DFT results

ZnNiLa2 (P2_1/m, No. 11)
functional: r2SCAN+rVV10, for the best-conducting or the mean polarisation
first plasmon energy E_p (best-conducting or mean polarisation): 11.83 eV

Cu2AlBSe4 (I-4), gap: HSE06, wavelength: 800, thickness: 500
functional: r²SCAN
theoretical Kane energy at the minimum direct band gap: 2.35 eV

NiMo12Si3 (Fm-3, No. 202)
functional: r²SCAN
ratio of the second-largest to the largest principal plasma energy: 1
solar absorptivity of a planar surface: 35 %
light transmittance τ_v of a layer of thickness 200 nm under daylight illumination: 0.00 %
plasmonic FOM (−Re ε/Im ε) at 555 nm: 0.03
reflectance at 555 nm: 62 %
reflectivity difference ΔR between polarisations at λ = 555 nm: 0 points

Mg30MnNbO32 (P4/mmm)
functional: r2SCAN+U
phonon mean free path at 50% cumulative lattice thermal conductivity at 300 K (BTE, r2SCAN+U): 129.4 nm
relative weight of four-phonon processes in the scattering of heat-conducting phonons at 300 K (r2SCAN+U Boltzmann transport): 3.2 %

AlZn2CuS4 (I-4, No. 82), (110)-oriented surface
functional: r²SCAN
remark: may be polar
surface energy: 0.71 J/m^2

Y2NiIn2Sn4 (Cmmm), (130) surface, no spin
functional: r²SCAN
surface energy: 0.85 J/m^2

Bi4Y5Se (I4/m, No. 87)
functional: r2SCAN+rVV10, from the optical spectrum
plasma frequency ω_p of the free electrons: 3.10 eV

ordered Ga0.5Al0.5N (Pna2_1, No. 33)
functional: r²SCAN
total magnetic moment per atom: 0.00 μB/atom

rucklidgeite (Bi2PbTe4) (R-3m, No. 166)
functional: perturbation theory (r2SCAN)
high-frequency dielectric constant ε_∞ used in the AMSET calculation: 24.6

Cd2SiS4 (I-4)
functional: r2SCAN+rVV10
compression modulus: 42 GPa

CdRe2Ti3 (P4/mmm, No. 123)
functional: rev-vdW-DF2
theoretical band gap E_g: 0.00 eV

Mg3P2 (P4_2/nmc, No. 137)
functional: r2SCAN+rVV10
compression modulus: 62 GPa